Simulation summary

According to DD-PBE0, Zn2CdTeO6 (R3) has a computed energy gap of 3.43 eV.